Computed values

## MgHgS2 (P-4m2), Al substituting for Hg, 1 in 8
MACE-MPA-0 (machine-learned potential) results
substitutional energy: -1.9 eV

## Cd2SeTe (P-4m2), As substituting for Te, under -2.4% of biaxial strain in the (001) plane, 1 in 8
PBEsol+D3(BJ) results
remark: doubtful: it includes the strain energy of another functional's geometry
substitutional energy: 1.3 eV